Formula; Symmetry; System; Functional; Remark; Result
monoclinic CuVO3; #8; (010) facet, 6.3 Å thick film; DFT-PBEsol; -; specific surface energy 0.8 J/m²
hexagonal Zn2In3; #194; Al(In) defect (10-fold site), substitution level 1/18; DFT-r2SCAN; -; "a-axis lattice constant 4.478 Å; cell length c 12.78 Å; average distance from the dopant site to its 10 nearest neighbors 3.042 Å; relative change in mean atomic volume -1.284 %"
monoclinic Cu2BrCl3; #6; -; rev-vdW-DF2; -; net magnetization 0.1 μ_B/atom
Sr3Au4Cu2; C2/m; (001) surface, 8.4 Å film; DFT-HSE06; doubtful: it includes the strain energy of another functional's geometry; specific surface energy 0.6 J/m²